DFT results

We ran BEEF-vdW on Zn substituting for Ga in GaAlTe2 in P-6m2 (1 in 8) (remark: doubtful: the moment doesn't fit the electron count, so bands are partly filled on this k-mesh) and found that its net μ_spin per cell is 0.552 μB and its maximum atom-resolved spin moment is 0.025 μB.

When a neutral missing aluminum atom (v_Al) (next to 8 Co) in Al4NiCo3 in P4/mmm (calculated in a cell of 32 atoms) is calculated with HSE (remark: doubtful), the net μ_spin per cell is 4.024 μB.